First-principles data

Crystal	Space group	Case	Functional	Result
LaZr7Si4	Immm, #71	short dopant–dopant distance	PET-OMAD-S (machine-learned potential)	pair interaction energy (negative = attractive) -0.391 eV
Y4AgAl3	-	(110) thin film, approx. thickness 10 Å, In instead of the outermost Al	DFT (PBEsol)	average distance from each atom to its closest neighbor 3.036 Å; vertical distance between the top and bottom atoms 7.941 Å; shortest interatomic distance between a substituted site and the remainder of the film 3.084 Å